monoclinic ordered Sc0.8Al0.2N (C2/m) by r²SCAN (remark: doubtful: it includes the strain energy of another functional's geometry) → formation enthalpy -1.99 eV atom⁻¹